α-quartz SiO2 (P3221), C on Si's site next to F on O's site, charge -1, C1 symmetry by RPBE at r2SCAN's lattice -> average distance between the defect C atom and 2 neighboring O atoms 1.417 angstrom, length of the defect's F-Si bond 1.669 angstrom
HCl on fluorinated monoclinic ZrO<sub>2</sub>(-111) with 18.0 F/nm², undissociated, 0.75 molecules/nm² by r2SCAN+rVV10 (remark: the surface is metastable, as it has a lower form; a bond of the surface opens) -> substrate deformation energy E<sub>def</sub>,sub 0.26 eV, E<sub>def</sub>(adsorbate) 0.01 eV, interaction energy of the deformed adsorbate and surface -0.66 eV, adsorption energy contribution from nonlocal vdW correlation -0.16 eV, zero-point vibrational energy difference upon adsorption 0.06 eV, highest-frequency harmonic mode of the adsorbate 2687 cm⁻¹
otherwise H-terminated Si(110), band of the antisymmetric Si-Cl stretch of Cl bonded to Si (one mode per cell) at the reacting site after the step SiHCl3(g) → SiHCl2* + Cl* (at two bonded surface atoms (bare Si and bare Si)), cell area 1.3 nm² by DFT (PBEsol) (remark: not checked against measurements; the product may have lower forms) -> infrared band strength per cell for out-of-plane polarisation 0.6 km/mol
bare Ru(0001) surface, reaction HfCp(NMe2)3 → Hf(C5H5)(NMe2)2* + NMe2* (HfCp(NMe2)3 = (cyclopentadienyl)tris(dimethylamido)hafnium) at a full inhibitor layer of ethanol (bound by EtOH → C2H5O* + ½ H2; 5.7 per nm²), 1.57 nm² supercell by r2SCAN+rVV10 (remark: an unconfirmed saddle; includes a rearrangement of the surface; the inhibitors move aside, over an unknown barrier) -> q<sub>B</sub>(reacting Ru, TS) from Bader charge analysis 0.01 e, q<sub>B</sub>(reacting Hf, TS) from Bader charge analysis 2.43 e, q<sub>B</sub>(reacting N, TS) from Bader charge analysis -1.11 e
isolated neutral S–Os diatomic system, pair energy minus the sum of the isolated-atom energies, lowest state found by scalar-relativistic r2SCAN (remark: not checked against measurements) -> pair interaction energy at an interatomic distance of 0.3 Å 7130.1 eV, pair interaction energy at an interatomic distance of 0.35 Å 4776.0 eV, pair interaction energy at an interatomic distance of 0.4 Å 3309.0 eV, pair interaction energy at an interatomic distance of 0.45 Å 2336.3 eV, pair interaction energy at an interatomic distance of 0.5 Å 1679.7 eV, pair interaction energy at an interatomic distance of 0.6 Å 925.4 eV
InGaZnO<sub>4</sub> with an amorphous structure, In atom (with a share of the trapped electrons; neighbours O at 2.08, 2.11, 2.12 and 2.63 Å; nearest metal In at 2.68 Å; 3.21 Å from the defect) at interstitial H (charge -1; as a hydroxyl; nearest metals Ga at 2.5 Å, Zn at 2.7 Å, In at 3.0 Å, In at 3.2 Å and Zn at 3.6 Å) by HSE06 on r2SCAN geometries (remark: such values missed their lab check, which had only other elements; a learned potential made the glass; metals trap two of the electrons, and in HSE06 such forms are almost never as stable as charge +1; includes a lasting rearrangement of the glass; the sign means little, as η is near 1) -> C_Q (e²qQ/h) of ¹¹⁵In 226 MHz, quadrupolar asymmetry 0.94
In-Ga-Zn oxide (amorphous, 2:3:1 metal atomic ratio), O atom (neighbours Ga at 1.84 Å (which has 4 O), Ga at 1.90 Å (5 O), Ga at 2.16 Å (4 O), Ga at 2.25 Å (5 O); 2.34 Å from the defect) at an O vacancy (charge +1; the missing O was bonded to 1 In, 2 Ga and 1 Zn; nearest metals Ga at 1.8 Å, Ga at 2.3 Å, In at 2.3 Å, Zn at 2.8 Å and Ga at 3.4 Å) by HSE06 on r2SCAN geometries (remark: not checked against measurements; a learned potential made the glass; this form is never the stable one in HSE06) -> ¹⁷O Fermi contact term -49.2 MHz, ¹⁷O hyperfine tensor eigenvalue closest to zero -40.1 MHz, oxygen-17 principal hyperfine parameter A of intermediate magnitude -40.5 MHz, principal ¹⁷O hyperfine coupling constant of largest magnitude -67.1 MHz
fluorinated monoclinic HfO<sub>2</sub>(-111) surface (18.3 F/nm²), surface Hf atom (bonded to 5 F and 2 O, and to N of the adsorbate; 1.0 Å below the adsorbate-free surface's top heavy atom) beside intact adsorbed Hf(NMe2)4, adsorbed at an areal density of 0.76/nm² by r2SCAN ΔSCF on r2SCAN+rVV10 geometries (remark: its lab check passed, but had no case like this; the surface is metastable, as it has a lower form; its calibration, in a metal, may not carry over; a bond of the surface opens; less sure, as electrons probably drifted into a level that the hole pulls down; less sure for a transition metal in a compound) -> hafnium 4f7/2 ionisation energy referred to the adsorbate-free surface's vacuum level after calibration against a single measured line 25.22 eV
splitting of surface-bound HCOOH into surface-bound CHOH and one O adatom on Mo(110) with C6H5C2H5 preadsorbed at an areal density of 1.7 nm⁻², 1.75 nm² cell, PhEt: ethylbenzene by harmonic transition-state theory on RPBE//rev-vdW-DF2 (remark: the search may have missed a lower arrangement of the layer; any barrier to entering the layer is left out) -> log10(reaction probability per collision from the gas) at 300 °C, site blocking by the layer ignored -4.8
AbA/CaC/AbA-stacked 3-layer WS<sub>2</sub>, stacking listed bottom to top, anions in uppercase by rev-vdW-DF2 (remark: not checked against measurements) -> vdW gap d<sub>vdW</sub> between layers 1 and 2 from the bottom (atomic plane to atomic plane) 3.051 angstrom, vdW gap d<sub>vdW</sub> between layers 2 and 3 from the bottom (atomic plane to atomic plane) 3.051 angstrom
amorphous WO3 with 4.1 OH per nm² (a model of tungsten's native oxide), bis(ethylcyclopentadienyl)ruthenium adsorbed on a full inhibitor layer of butylphosphonic acid (bound by BuPO3H2 + OH* → PC4H10O3* + H2O; 1.4 per nm²), less one molecule per cell,, 1.46 nm² cell, gas at 10 Pa by transition-state theory on HSE06-D3(BJ)//r2SCAN+rVV10 (remark: not checked against measurements; one patch of a glass that a learned potential made; with estimated vibrations) -> log10 of the equilibrium fractional coverage by the intact molecule at 250 °C, ignoring reactions -0.9
indium zinc oxide (amorphous, 2 In per 1 Zn), O atom (neighbours Zn at 1.97 Å (which has 4 O), In at 2.16 Å (7 O), In at 2.18 Å (5 O), In at 2.21 Å (5 O); 2.51 Å from the defect) at interstitial H (charge -1; as H on metal; nearest metals In at 1.9 Å, In at 1.9 Å, In at 3.0 Å, In at 3.1 Å and In at 3.4 Å) by LAK on r2SCAN geometries (remark: such values missed their lab check; a learned potential made the glass; the structure isn't a minimum in HSE06; usually not the lowest form at this charge) -> ¹⁷O C_Q 1.36 MHz, quadrupolar asymmetry 0.44
gaseous TaOCl, name: chlorooxotantalum by ωB97M-V//ωB97X-D3(BJ) (remark: a ground state's spin is unsure; spin-contaminated; lacks the spin-orbit correction) -> tantalum 6s content of the orbital vacated by vertical electron removal 46 %, tantalum 5d content of the orbital vacated by vertical electron removal 43 %, portion of the vertically ionised orbital falling outside the shells occupied in the free atoms 6 %, r<sub>rms</sub> of the orbital vacated on vertical ionisation 1.6 angstrom
reaction cyclo[CH(Si)CHCHCHCH]* → (Cp)* + Si* on Si/Ti-terminated C54-TiSi2(131) (axes a < b < c) by optB88-vdW//rev-vdW-DF2 (remark: the same calculation in rev-vdW-DF2 missed its lab check; the saddle is mainly another motion than the bond's breaking) -> activation energy from the adsorbed reactant 0.12 eV
face-centered cubic Ag, fluorine diffusing interstitially, path: the lowest for long-range travel by DFT (r2SCAN) (remark: the same calculation in PBEsol missed its lab check) -> migration volume ΔV<sub>m</sub> = ∂E<sub>m</sub>/∂P 2.1 Å3, lowest slope of migration energy vs. tensile biaxial strain in the (111) plane among hop orientations -92 meV/%, biaxial strain sensitivity of the activation energy for migration, (111) plane, tension positive, signed maximum over orientations 11 meV/%, slope of the hopping barrier versus tensile strain for uniaxial loading along [100] -2 meV/%
amorphous Al2O3 with 7.2 OH per nm², reaction O-H* + MoO2Cl2 → O-MoO2Cl* + HCl at a full inhibitor layer of 1,2,4-triazole (bound by triazole + OH* → C2H2N3* + H2O; 2.7 per nm²), 1.11 nm² cell, gas at 10 Pa by transition-state theory on optB88-vdW//r2SCAN+rVV10 (remark: not checked against measurements; from a constrained structure, not a true saddle; one patch of a glass that a learned potential made; the slab has a lower form; with estimated vibrations) -> base-10 logarithm of the per-site net rate in s⁻¹ at 250 °C, assuming no competing reactions 2.5, base-10 logarithm of the per-site net rate in s⁻¹ at 400 °C, assuming no competing reactions 1.9, base-10 logarithm of the per-site net rate in s⁻¹ at 550 °C, assuming no competing reactions 1.5